According to SevenNet-l3i5 (machine-learned potential), w-boron nitride (P6_3mc, no. 186) has a Voigt–Reuss–Hill shear modulus of 277.7 GPa, a Hill-averaged Young's modulus of 669.7 GPa, a c11 of 800.6 GPa, a c12 of 250.5 GPa, a c13 of 123.3 GPa and a c33 of 824.7 GPa. Experiment gives BN (cubic (c-BN), F-43m) a shear modulus of 405 GPa. Experiment gives BN (hexagonal, P63/mmc) a Young's modulus of 84 GPa (ceramic, hot-pressed, parallel direction).

At the PBEsol level, PbGeSSe (Pmn21) shows an a-axis length of 4.024 angstrom, a unit-cell edge length b of 11.55 angstrom, a unit cell dimension c of 4.110 angstrom, a D_calc of 6.795 g/cm^3, a ⟨dNN⟩ of 2.687 angstrom and a minimum distance from Pb to its nearest neighbors of 2.832 angstrom.

At the r2SCAN level, VTiBa2O6 (P4/mmm, no. 123) (+3% strain along [001], no Poisson relaxation) shows a near-Fermi-level density of states (DOS, window half-width ≈ 0.2 eV) of 0.171 states/eV per atom, a spin polarization around the Fermi energy of 99.99 %, a largest on-site spin moment of 1.060 μ_B, an energy difference ΔE with respect to the unstrained lattice of 8.600 meV atom⁻¹ and an applied uniaxial stress (σ > 0 for tension) of 7.449 GPa.

At the WC level, CuCo (P-6m2, no. 187) ((10-10)-plane biaxial strain: +1.6%, cell clamped out of plane) shows a net spin moment of 0.81 μB per atom.

According to PBE, TiSiC2 (Cm, no. 8) (ε_biax = +0.8% in the (001) plane) has an a-axis length of 37.16 angstrom, a unit-cell edge length b of 3.235 angstrom, a unit cell dimension c of 5.574 angstrom, a D_calc of 3.473 g/cm^3, a ⟨dNN⟩ of 1.938 angstrom and a minimum distance from C to its nearest neighbors of 1.871 angstrom.

According to PBE0@PBE, zinc-blende SnC (F-43m) has a calculated bandgap of 2.15 eV.

At the PBEsol level, Nb2CN (P4/mmm, no. 123) shows a mean atomic volume of 10.7 Å^3/atom.

According to PBE+D3(BJ), 1T-PtSe2 (P-3m1) (-1.2% uniaxial strain along [1-100]) (remark: without LO-TO splitting) has a maximum zone-center phonon frequency (no LO-TO splitting) of 218 1/cm.

According to PBEsol, ZnTeO4 (P2/c, no. 13) has a hole effective mass (harmonic mean over directions) of 1.443 m0.

At the PBEsol level, Pb2SnTiO6 (Fm-3m) (at 3 GPa) (remark: without LO-TO splitting) shows a maximum zone-center phonon frequency (no LO-TO splitting) of 820 1/cm.

At the PBEsol level, TaK3O8 (I-42m, no. 121) (ε_biax = -1.6% in the (001) plane) (remark: doubtful) shows a hole effective mass (harmonic mean over directions) of 3.498 m0.

At the PBEsol level, AlGaPSb (P3m1, no. 156) (ε_biax = +2% in the (0001) plane) shows a mean atomic volume of 25.2 Å^3/atom.

At the PBE0@PBE level, Ge2Si (I-4m2, no. 119) (ε_biax = +1% in the (110) plane) shows a calculated bandgap of 1.50 eV.

According to PBEsol, AlLaK2Te4 (C2/m, no. 12) has a hole effective mass (harmonic mean over directions) of 0.284 m0, a Voigt–Reuss–Hill shear modulus of 15.73 GPa, a Hill-averaged Young's modulus of 39.98 GPa, a Hill-averaged Poisson ratio of 0.271 and a longitudinal sound velocity vl (polycrystalline) of 3.291 km s⁻¹.

According to mBJ, magnesium zirconate (MgZrO3) (P4mm, no. 99) (remark: doubtful) has an effective mass of electrons of 1.07 m0.

At the SevenNet-0 (machine-learned potential) level, Zn3Pt3Si2 (Pmmm) (at 8 GPa) (remark: doubtful: it relaxed to a cell whose proportions differ from the given one's by over 8%) shows a mean atomic volume of 13.9 Å^3/atom.